| Formula | Space group | System | Method | Result |
|---|---|---|---|---|
| Nb₂Pt₂Ag₃Pd₅ intermetallic | Cm, #8 | - | HSE06 | theoretical band gap Eg 0.0 eV |
| AgZnPS4 | I-4 | (100) surface, 8.5 Å film | r2SCAN | valence band maximum below the vacuum level 6.3 eV |